hydrogen interstitial (H_i) in amorphous InGaZnO4, q = -1, hydroxyl, d(O–Zn) = 2.09, 2.28 Å, d(O–In) = 2.18 Å, d(H···O) = 2.49 Å to the next O by r2SCAN meta-GGA (remark: a learned potential made the glass; this method's wavenumbers just missed their lab check) => ω(O-H), harmonic stretch 3656 cm⁻¹, r(O–H) 0.972 Å, Bader atomic charge of H 0.59 e
bare MgO(100), recoil ejection of O from the surface, kick 25° from the outward normal at a random open azimuth to the O atom, which has 5 O-Mg bonds to the surface and is outermost, 1.41 nm² cell at 0 K, one trajectory after a recoil of 13.17 eV by r2SCAN molecular dynamics => maximum restoring force on the O atom 3.96 eV/Å, upward displacement of the O atom at maximum force 1.64 Å, polar emission angle as the O comes clear of the surface 38 deg, lateral kinetic energy of the O atom as it clears the surface 0.96 eV, kinetic energy in the slab upon escape of the oxygen atom 0.62 eV, maximum substrate atom displacement at the moment of O escape 0.59 Å